First-principles data

transition-state theory on optB88-vdW//r2SCAN+rVV10 (no better than guessing on published processes) run on clean Ru(0001) versus hydroxylated monoclinic ZrO₂(1̄11) with bridging OH at 4.5 per nm², initial uptake of (ethylcyclopentadienyl)(pyrrolyl)ruthenium with no inhibitor, precursor partial pressure 10 Pa (remark: r2SCAN+rVV10 missed its lab check on sticking probabilities; first steps on ideal surfaces, not a film's selectivity; this approach missed its lab check on selectivity; uptake on Ru(0001) may be too high; uptake on ZrO2 is rough) finished: log10 of the ratio of the uptake rate on Ru(0001) to that on ZrO₂ at 150 °C = 0.0, log10 of the ratio of the uptake rate on Ru(0001) to that on ZrO₂ at 350 °C = 3.0